Simulation summary

rev-vdW-DF2 predicts that Cp adsorbed on Ni(111) has a shortest bond from adsorbate C to surface Ni of 1.99 Å and a longest C-C bond length within the adsorbate of 1.47 Å.